{"compound": "Ce-Cu-Al compound CeCuAl", "space_group": "P6̄2m, No. 189", "method": "r2SCAN", "magnetic moment [μ_B/atom]": 0.4}
{"compound": "NaInS2", "space_group": "R-3m", "method": "HSE06+D3", "magnetic moment [μ_B/atom]": 0.0}
{"compound": "calcium copper zinc arsenide (Ca₂CuZn₂As₃)", "space_group": "P6₃/mmc, No. 194", "method": "r2SCAN", "magnetic moment [μ_B/atom]": 0.0}
{"compound": "CdV2O4", "space_group": "I41/a", "method": "r2SCAN+U", "magnetic moment [μ_B/atom]": 0.0}